Simulation summary

Compound & Space group & Case & Functional & Remark & Result \\
\hline
Hf$_{2}$MoCu & Fm$\bar{3}$m, no. 225 & in the Hf$_{2}$MoPd lattice & v2-sregTM & - & N(E) within ~0.2 eV of E$_{F}$ 0.711 states/eV per atom; avg. Fermi velocity v$_{F}$ 4.033 10⁵ m/s \\
TiVGe & Pmmn, no. 59 & - & PBEsol & - & electron-phonon resistivity at 300 K 18.5 micro-ohm cm \\
AuAl4Si & P4/mmm & - & PET-OMat-S (machine-learned potential) & - & volume 18.2 Å³/atom \\
K$_{2}$AgSb & Cmcm, no. 63 & -2.25% uniaxial deformation along [100], cell otherwise fixed & WC & - & calculated band gap 1.12 eV \\
wurtzite SiGe & P63mc & -2.4% biaxial strain in the (0001) plane & Tersoff (force field) & - & volume 20.5 Å³/atom \\
Zr2CN & P63/mmc & on the lattice of Nb2CN & rSCAN & - & N(E) within ~0.2 eV of E$_{F}$ 0.318 states/eV per atom \\
Pd$_{4}$Pt & Fmmm, no. 69 & - & HSE06 & - & N(E) within ~0.4 eV of E$_{F}$ 1.265 states/eV per atom \\
Ge5SSe3Te & R3m & +1% biaxial strain in the (0001) plane, other dimensions held & PBEsol & without LO-TO splitting & highest phonon wavenumber at q = 0 (without LO–TO splitting) 230 1/cm \\
In$_{5}$GaP$_{5}$As & P3m1, no. 156 & biaxially strained by -2% in the (11$\bar{2}$0) plane & r2SCAN & - & lowest ω$_{opt}$(Γ) (< 0 if imaginary) 32.57 1/cm \\
CsInO$_{2}$ & R$\bar{3}$m, no. 166 & - & PBEsol & doubtful: two programs disagree under PBEsol & harmonic mean of the directional hole effective masses 0.856 m_0 \\
Ca$_{2}$Pd$_{3}$Si & R$\bar{3}$m, no. 166 & - & SevenNet-0 (machine-learned potential) & without LO-TO splitting & highest phonon wavenumber at q = 0 (without LO–TO splitting) 245 1/cm \\
LaGa$_{6}$Si & P4/mmm, no. 123 & in the LaGa$_{6}$Al lattice & BEEF-vdW & doubtful & N(E) within ~0.2 eV of E$_{F}$ 0.427 states/eV per atom \\